[SevenNet-0 (machine-learned potential)] bismuth titanium oxide Bi2Ti2O7 [#12]: mean atomic volume = 15.9 Å3/atom
[r2SCAN+SOC] intermetallic MgAu6Zn5 [#71], (001) facet, t_film = 13.1 Å: work function = 4.82 eV
[rev-vdW-DF2] intermetallic CaYPt4Sn2 [#187], Ag at the Pt position (Ag_Pt) (next to 3 Ca, 4 Pt, 3 Sn and 1 Y), 1 out of 16 (remark: doubtful: it includes the strain energy of another functional's geometry): energy of substitution = 0.75 eV
[PBEsol] rubidium thallium fluoride RbTl2F7 [#65], (100) facet, t_film = 6.9 Å: surface energy per unit area = 0.26 J m-2
[r2SCAN] molybdenum phosphide MoP2 [#36], Ce at the Mo position (Ce_Mo), 1 out of 12: unit-cell edge length a = 3.229 Å, lattice parameter b = 11.31 Å, lattice parameter c = 5.036 Å, ⟨dNN⟩ (dopant site, 7-fold coordination) = 2.699 Å, volumetric strain based on volume per atom = 3.846 %
[HSE06] intermetallic AuAgSn4 [#12], Ge at the Sn position (Ge_Sn), 1 out of 16: energy of substitution = 0.41 eV
[HSE06] intermetallic TaRuPt2 [#123], neutral O interstitial (O_i), 32 atoms/cell: density of states within about 0.4 eV of the Fermi energy = 0.475 states/eV per atom
[PET-OMat-S (machine-learned potential)] Mg3Y2Si3N8 [#6], neutral H interstitial (H_i), 32-atom supercell, elemental reference states: formation enthalpy = -0.35 eV